First-principles data

When Zn4Pt5Nb (P4/mmm, tetragonal) is calculated with r2SCAN, the K0 is 205 GPa. We ran r2SCAN on Pd9YCa2 (P4/mmm, tetragonal) and found that its K0 is 117 GPa. When C16H24Cl4CuN2 (C2) is calculated with r2SCAN+rVV10, the K0 is 11 GPa. When RbRe3Br10 (C2/m) is calculated with r2SCAN+rVV10, the K0 is 16 GPa. When FeSi2 (Fm-3m) is calculated with r2SCAN, the K0 is 150 GPa. Measurements on FeSi2 (Cmce) find a bulk modulus of 243.5 GPa. We ran r2SCAN on Ir2Mg4LaCa (Amm2, orthorhombic) and found that its K0 is 61 GPa. We ran r2SCAN+rVV10 on In2(N2H6)F8·2H2O (P-1) and found that its K0 is 54 GPa. We ran r2SCAN on GaRhMg2 (P63/mmc, hexagonal) and found that its K0 is 89 GPa. We ran r2SCAN+rVV10 on C3H4CuN3S (P21/c) and found that its K0 is 26 GPa. When CoMo2Ti3 (P4/mmm, tetragonal) is calculated with r2SCAN, the K0 is 171 GPa. When NiSiO3 (nickel metasilicate) (C2/c, monoclinic) is calculated with r2SCAN+U, the K0 is 125 GPa. We ran r2SCAN on PdAgSn2 (P-3m1) and found that its K0 is 85 GPa.